According to PBEsol+D3(BJ), Ga4S3Te (Cm) (remark: doubtful: it includes the strain energy of another functional's geometry) has a heat of formation of -0.55 eV/atom.